Calculated properties

r²SCAN+rVV10 predicts that aniline adsorbed on methylated a-SiO₂ slab modeling SiOCH, bearing 2.8 Si-CH₃ groups and 1.4 OH groups per nm² (1.45 nm² surface unit cell) (remark: not checked against measurements; one patch of a glass that a learned potential made; the slab may have a lower form) has a molecular adsorption energy (negative if bound) of -0.93 eV.